Simulation summary

WS2 (5L, AbA-BcB-CbC-BaB-AbA), stacking listed bottom to top, anions in uppercase / rev-vdW-DF2 (remark: not checked against measurements; this method probably binds layers somewhat too strongly) / interlayer binding energy per unit area per interface 22.71 meV/Å²